First-principles data

bixbyite In$_{2}$O$_{3}$ (Ia$\bar{3}$, #206), pair made of a fluorine atom occupying an oxygen lattice site and a gallium atom occupying an indium lattice site, charge +1, on the In site with 6 O at 2.13 to 2.23 Å, atom: O with 1 Ga at 2.00 Å and 3 In at 2.22 to 2.30 Å, 2.0 Å from the defect by DFT (r2SCAN) => net Bader charge on O in the ground state -1.28 e, O Bader charge variation ΔQ with respect to the perfect lattice 0.01 e
Si2N2O (Cmc21), P on Si's site next to interstitial H, charge -2, atom: P with 2 N at 1.78 to 1.82 Å and 1 Si at 2.28 Å, part of the defect by HSE06 ΔSCF on r2SCAN geometries (remark: such values missed their lab check, which had only other elements) => P 2p binding energy minus that of phosphorus substituting for silicon in charge state +1 -7.37 eV